Computed values

When In$_2$AsBi (I-42d) is calculated with GAM (remark: without LO-TO splitting), the highest optical phonon frequency at Γ is 173 1/cm.
We ran DFT-HSE06 on Ir2RhAl3 (Cmmm) (remark: without LO-TO splitting) and found that its highest optical phonon frequency at Γ is 373 1/cm.